Compound  Symmetry  System  Functional  Remark  Result
monoclinic Ga1 In1 O4 Zn1  P2/m, No. 10  zinc–hydrogen defect pair (Zn_Ga–H_i), Ga and Zn ordered in rows, charge 0, atom: O with 1 H at 0.97 Å and 3 Zn at 2.00 to 2.10 Å, 1.0 Å from the defect  PBEsol ΔSCF on r2SCAN geometries  such values missed their lab check  O 1s binding energy shift with respect to the corresponding site in the pristine bulk 1.19 eV; O 1s core-level shift with respect to the site-averaged pristine bulk value 1.28 eV
gas-phase dissociation SnH2Et2 → SnH2Et + C2H5  -  -  PBE0-D3(BJ)//ωB97X-D3(BJ)  not checked against measurements  dissociation energy at 0 K 2.62 eV
amorphous Ga2O3 (a-Ga2O3)  -  Ga atom (bonded to 5 O at 1.87 to 2.06 Å), non-defective cell, melt-quench realization 1  r2SCAN meta-GGA  such values missed their lab check; a learned potential made the glass  C_Q (e²qQ/h) of ⁷¹Ga -11.0 MHz; electric field gradient asymmetry parameter 0.83
amorphous Al2O3 between TaN(001) electrodes with 4.8 more O per nm²  -  O atom (bonded to 3 Al at 1.81 to 1.82 Å; 3.7 Å into the amorphous Al2O3 from the electrode's outer plane) in a stack  r2SCAN ΔSCF  atoms' shifts narrowly missed their lab check; one small model of the interface; the stack has a lower, rebuilt form; the oxide's binding energies are probably too high  Fermi-level-referenced O 1s binding energy (calibrated with one measured line) 532.47 eV
CH3(ads) on Al3Sc(111) with Al/Sc termination  -  -  detailed balance with unit sticking on optB88-vdW//rev-vdW-DF2  the same calculation in rev-vdW-DF2 missed its lab check on binding energies  base-10 logarithm of the desorption rate constant in s⁻¹ at 200 °C -5.4; base-10 logarithm of the desorption rate constant in s⁻¹ at 300 °C -1.6; base-10 logarithm of the desorption rate constant in s⁻¹ at 400 °C 1.0
(benzene)(1,3-cyclohexadiene)ruthenium adsorbed on diamond(100)-(2×1), with one H on each dimer atom  -  coverage 0.99 per nm², intact  rev-vdW-DF2//r2SCAN+rVV10  not checked against measurements  Ead (negative values indicate attraction to the surface) -0.48 eV
the reaction Al(CH3)3F* → Al(CH3)2F* + CH3* on Al-terminated γ-TiAl(110)  -  -  optB88-vdW//rev-vdW-DF2  the same calculation in rev-vdW-DF2 missed its lab check  transition-state energy relative to the adsorbed reactant 0.18 eV
clean m-ZrO2(-111)  -  C atom (bonded to H, 2 C and Ru, and to Zr of the surface) of intact adsorbed Ru(EtCp)2, coverage 0.75 × 10¹⁴ cm⁻²  r2SCAN ΔSCF on r2SCAN+rVV10 geometries  not checked against measurements  core-level C 1s binding-energy shift (relative to C bonded to H, 2 C and Ru in gaseous Ru(EtCp)2, 1.43, 1.43 and 2.18 Å from its heavy neighbours) -0.05 eV; initial-state part of the C 1s shift (relative to C bonded to H, 2 C and Ru in gaseous Ru(EtCp)2, 1.43, 1.43 and 2.18 Å from its heavy neighbours) 1.03 eV; final-state (screening) part of the C 1s shift (relative to C bonded to H, 2 C and Ru in gaseous Ru(EtCp)2, 1.43, 1.43 and 2.18 Å from its heavy neighbours) -1.08 eV
amorphous multicomponent oxide with In, Ga and Zn cations in a mole ratio of 2:1:2  -  O atom (neighbours Ga at 1.96 Å (which has 4 O), Ga at 1.97 Å (5 O), In at 2.43 Å (6 O), In at 2.44 Å (7 O); 2.55 Å from the defect) at interstitial H (charge -1; as H on metal; nearest metals Ga at 1.7 Å, In at 1.9 Å, In at 3.0 Å, Ga at 3.0 Å and In at 3.2 Å)  r2SCAN ΔSCF  not checked against measurements; a learned potential made the glass; usually not the lowest form at this charge; without the cell's charged background, about 0.2 eV higher per unit of positive charge  oxygen 1s core-level binding energy minus its mean value in the film without defects -0.73 eV
Heusler Ni2ZrGa  -  at the r2SCAN equilibrium geometry  r2SCAN meta-GGA  the lattice has imaginary phonons at 295 K in one or more functionals  ρλ at constant λ 10.0 ×10⁻¹⁶ Ω m²
amorphous multicomponent oxide with In, Ga and Zn cations in a mole ratio of 1:1:4  -  12 O atoms (those within 4 Å of the defect) at an O vacancy (charge +2; the missing O was bonded to 1 In and 3 Zn; nearest metals In at 2.0 Å, Zn at 2.4 Å, Zn at 2.4 Å, Zn at 2.5 Å and Zn at 3.1 Å)  r2SCAN meta-GGA  not checked against measurements; a learned potential made the glass; without the cell's charged background, about 0.2 eV higher per unit of positive charge  initial-state contribution to the mean oxygen 1s binding-energy shift from the same atoms in the absence of the defect 0.29 eV
the gas-phase ion-pair formation e⁻ + B(allyl)Cl2 → BCl2⁻ + allyl⁺ + e⁻  -  -  CCSD(T)//ωB97X-D3(BJ)  not checked against measurements  thermodynamic threshold (T = 0 K) 10.48 eV